{"compound": "In2BP2As", "space_group": "Cm", "method": "HSE06", "mean atomic volume [Å³ per atom]": 20.9}
{"compound": "Ba3Bi2P4", "space_group": "C2/c, no. 15", "method": "SevenNet-0 (machine-learned potential)", "remark": "doubtful: it relaxed to a cell whose proportions differ from the given one's by over 8%", "bulk modulus B0 [GPa]": 35}